First-principles data

According to transition-state theory on HSE06-D3(BJ)//r2SCAN+rVV10, the reaction O-H* + Mo(MeCp)(CO)2(NO) → O-Mo(CO)2(NO)* + MeCpH (Mo(MeCp)(CO)2(NO) = dicarbonyl(methylcyclopentadienyl)(nitrosyl)molybdenum) at a full inhibitor layer of acetylacetone (enol) (bound by Hacac + OH* → C5H7O2* + H2O; 3.6 per nm²), less one molecule per cell, on a-Al2O3 with an OH site density of 7.2 sites/nm² (cell footprint 1.11 nm², gas pressure set to 10 Pa) (remark: not checked against measurements; one patch of a glass that a learned potential made; the slab has a lower form; with estimated vibrations) has an Arrhenius activation energy Ea with the adsorbed state as initial state, T = 250 °C of 1.97 eV, a log10 of the rate constant from the adsorbed state in s⁻¹ at 250 °C of -7.2, a log10 kr (reverse reaction, kr in s⁻¹) at 250 °C of 7.9 and a log10 of the reactive sticking coefficient at 250 °C of -19.7.